First-principles data

Task: estimate the MS-PBEl result for IrNi₃Pd₂ (Amm2) (remark: doubtful: it includes the strain energy of another functional's geometry).
Answer: alloy formation enthalpy from the Amm2 parent compounds IrNi₅ and IrPd₅ 23.34 meV/atom